First-principles data

We ran r2SCAN+rVV10 on a perovskite-type SrTiO3/BaTiO3 superlattice with (111) interfaces (2 and 2 cation planes in turn, stress-free, space group Cm) (remark: not checked against measurements) and found that its proportion of the valence band edge derived from oxygen states is 0.99, its titanium character of the conduction-band-edge states is 0.91 and its oxygen character of the conduction-band-edge states is 0.06.